First-principles data

compound & symmetry & system & functional & remark & minimum H ion energy to give the threshold recoil (for any lasting damage) [eV] & minimum He ion energy to give the threshold recoil (for any lasting damage) [eV] & minimum B ion energy to give the threshold recoil (for any lasting damage) [eV] & minimum F ion energy to give the threshold recoil (for any lasting damage) [eV] & minimum Ar ion energy to give the threshold recoil (for any lasting damage) [eV] & minimum As ion energy to give the threshold recoil (for any lasting damage) [eV] \\
\hline
gallium arsenide & F$\bar{4}$3m & recoiling As atom, primary knock-on atom with 4 bonds to Ga, directed along [0.32 -0.48 1], 26° from head-on with a bonded neighbor, aimed 1.1 Å wide of the Ga atom 2.2 Å ahead, 144-atom system at 0 K & r2SCAN molecular dynamics & not checked against measurements; from the kinematics of one head-on collision with a free atom & 313 & 85.2 & 37.2 & 25.4 & 18.1 & 16.4 \\
C & Fd-3m & recoiling C atom, bonded to 4 C, 184-atom cell at 0 K, kicked along [-1 -0.32 -0.49], 54° from pointing at a bonded neighbour, on a line that passes 0.4 Å from the C atom 2.9 Å ahead & r2SCAN molecular dynamics & not checked against measurements; from the kinematics of one head-on collision with a free atom & 143 & 54.7 & 41.1 & 43.2 & 57.7 & 86.1 \\
silicon & Fd$\bar{3}$m & recoiling Si atom, primary knock-on atom with 4 bonds to Si, directed along [-1 0.19 0], 47° from head-on with a bonded neighbor, aimed 1.5 Å wide of the Si atom 4.3 Å ahead, 144-atom system at 0 K & r2SCAN molecular dynamics & not checked against measurements; may be too low, as the damage wasn't relaxed; from the kinematics of one head-on collision with a free atom & 161 & 49.5 & 26.9 & 22.4 & 22.3 & 27.2 \\
Al2O3 & - & recoiling O atom, corundum structure, bonded to 4 Al, 190-atom cell at 0 K, kicked about 3° off [0001], 49° from pointing at a bonded neighbour, on a line that passes 0.3 Å from the O atom 4.3 Å ahead & r2SCAN molecular dynamics & this method missed its lab check in oxides; from the kinematics of one head-on collision with a free atom & 153 & 53.4 & 35.5 & 34.5 & 41.9 & 59.0 \\
silicon carbide & P6$_3$mc & recoiling Si atom, 4H structure, one of the nonequivalent lattice sites, 4-fold coordinated by C, 192-atom simulation cell, T = 0 K, initial velocity along [0.71 0.07 -0.78 1] at 22° to a nearest-neighbor direction, aimed 0.7 Å wide of the C atom 1.8 Å ahead & r2SCAN molecular dynamics & not checked against measurements; from the kinematics of one head-on collision with a free atom & 482 & 148 & 80.4 & 67.0 & 66.5 & 81.3 \\